Compound  Symmetry  Method  Remark  ω_max(Γ) [1/cm]
CsS3Si  #2  HISS+SOC  doubtful: the cell's symmetry or starting geometry may have kept it from a lower structure; without LO-TO splitting  594